Computed values

Q: What does r2SCAN+rVV10 give for Ti4Mn2O (space group Fd-3m) (partner: Mg(0001))?
A: The adhesion energy per unit area on Mg(0001) calculated with r2SCAN+rVV10 is 2.51 J m⁻².

Q: What does DFT (r2SCAN) give for MgVO2 (space group Fd-3m)?
A: The min(E_non-FM) − E_FM is -315 meV per magnetic atom.

Task: estimate the DFT (r2SCAN) result for Y2B2O (space group R-3m, no. 166).
Answer: heat of formation -1.67 eV atom⁻¹

Q: What does r2SCAN+rVV10 give for monolayer Sb2Te3 supported on Pb(111)?
A: The unrelaxed work of adhesion is 0.434 J m⁻², the interface distance d is 3.22 angstrom, the contact work function is 3.88 eV and the change in vacuum level upon adsorption of the 2D material is 0.354 eV.

Q: What does r2SCAN+rVV10 with HSE06 band edges give for Pm-3m BaZrO3(110) on F-43m TiCoSb(110)?
A: The valence band discontinuity ΔE_v (positive if higher in BaZrO3) is -3.39 eV and the conduction band discontinuity ΔE_c (positive if higher in BaZrO3) is -0.108 eV.

Q: What does hybrid DFT (HSE06) give for Tl5Cd8Te5F11 (space group P-4m2, no. 115)?
A: The theoretical VBM–CBM gap is 1.95 eV.

Q: What does HSE06+SOC give for In0.3125Ga0.6875As/Al0.625Ga0.375As0.4375Sb0.5625 grown on In0.375Al0.625As(001)?
A: The conduction band discontinuity ΔE_c (positive if higher in Al0.625Ga0.375As0.4375Sb0.5625) is 0.906 eV, the valence band discontinuity ΔE_v (positive if higher in In0.3125Ga0.6875As) is -0.249 eV, the theoretical band gap E_g of In0.3125Ga0.6875As is 0.719 eV and the theoretical band gap E_g of Al0.625Ga0.375As0.4375Sb0.5625 is 1.38 eV.

Task: estimate the r2SCAN+rVV10 result for the Re(0001)/Zr-terminated Zr2SnC(0001) (211 MAX type) interface.
Answer: ideal work of separation (W_sep) 4.65 J m⁻², work of adhesion (limited to the metal's work of cohesion) 4.65 J m⁻², wetting angle 63.2 deg and interface spacing 2.48 angstrom

Q: What does HSE06 with r2SCAN's spin-orbit shift give for MoTeS on Mo0.25W0.75S2?
A: The theoretical band gap E_g of Mo0.25W0.75S2 is 2.05 eV and the theoretical band gap E_g of MoTeS is 1.49 eV.

Task: estimate the r2SCAN+rVV10 result for B3 BeTe(100) with a trigonal TiSe2(0001) overlayer.
Answer: minimum atom–atom distance between film and substrate 2.19 angstrom and interface dipole Δ -0.139 eV

Task: estimate the r2SCAN+rVV10 result for the Pt(001)/KBr(110) (rock salt type) interface.
Answer: interface spacing 2.59 angstrom

Task: estimate the HSE06+SOC result for In0.3125Ga0.6875As0.125Sb0.875/In0.0625Al0.9375As0.5625Sb0.4375 grown on GaSb(001).
Answer: conduction band discontinuity ΔE_c (positive if higher in In0.0625Al0.9375As0.5625Sb0.4375) 0.394 eV, valence band discontinuity ΔE_v (positive if higher in In0.3125Ga0.6875As0.125Sb0.875) 0.557 eV, theoretical band gap E_g of In0.3125Ga0.6875As0.125Sb0.875 0.333 eV and theoretical band gap E_g of In0.0625Al0.9375As0.5625Sb0.4375 1.28 eV

Q: What does r2SCAN+rVV10 give for orthorhombic perovskite BaTiO3(100) with a cubic CsPbCl3(100) overlayer?
A: The separation work is 1.13 J m⁻², the minimum atom–atom distance between film and substrate is 2.55 angstrom and the interface dipole Δ is 0.176 eV.

Q: What does r2SCAN+rVV10 with HSE06 band edges give for cubic SrF2(111)/tetragonal YPO4(100)?
A: The valence band discontinuity ΔE_v (positive if higher in SrF2) is -0.731 eV and the conduction band discontinuity ΔE_c (positive if higher in SrF2) is 0.469 eV.

Task: estimate the DFT (PBEsol) result for Zr2CuAl8 (space group P4/mmm).
Answer: bulk modulus 105 GPa

Task: estimate the r2SCAN+rVV10 with HSE06 band edges result for Fm-3m Pd(111) on P63/mmc InSe(0001) (remark: this method failed a lab check: a barrier's change between two metals on one substrate).
Answer: barrier height Φ_Bn 0.178 eV and barrier height Φ_Bp 0.944 eV

Q: What does r2SCAN+rVV10 with HSE06 band edges give for the 3C-Ag(100)/rhombohedral Al2O3(0001) contact, fit 4 (remark: this method failed a lab check: a barrier's change between two metals on one substrate)?
A: The barrier height Φ_Bn is 5.09 eV and the barrier height Φ_Bp is 3.11 eV.
In the lab, Ag on Al2O3 shows a Schottky barrier for electrons of 2.71 eV (film, 77 K, 2.5 nm thermally grown AlOx tunnel barrier, Fowler-Nordheim tunnelling onset).

Q: What does r2SCAN+rVV10 with HSE06 band edges give for TiO2(100) (P42/mnm)/monoclinic Al2O3(100)?
A: The valence band discontinuity ΔE_v (positive if higher in TiO2) is 0.0335 eV and the conduction band discontinuity ΔE_c (positive if higher in TiO2) is -3.23 eV.

Q: What does DFT (r2SCAN) give for Re2Si (space group P-62m, no. 189)?
A: The bulk modulus is 305 GPa.

Task: estimate the r2SCAN+rVV10 result for cubic BaSe(100) with a cubic KMgF3(110) overlayer.
Answer: separation work 0.433 J m⁻², minimum atom–atom distance between film and substrate 2.63 angstrom and interface dipole Δ 0.211 eV

Task: estimate the r2SCAN+rVV10 result for cubic BaO(100) with a L12 ThRh3(100) overlayer.
Answer: minimum atom–atom distance between film and substrate 2.43 angstrom and interface dipole Δ 2.53 eV

Task: estimate the DFT (r2SCAN) result for TaVB3 (space group Cmcm).
Answer: V/N 9.2 Å^3/atom

Task: estimate the r2SCAN+rVV10 result for cubic TbHg(110) with a rutile-type RuO2(110) overlayer.
Answer: separation work 3.85 J m⁻², minimum atom–atom distance between film and substrate 2.10 angstrom and interfacial contact potential 2.02 eV

Task: estimate the r2SCAN+rVV10 with HSE06 band edges result for a SiH/ZrSeS van der Waals heterostructure (remark: this method failed a lab check: barrier for holes).
Answer: valence band discontinuity ΔE_v (positive if higher in ZrSeS) -0.733 eV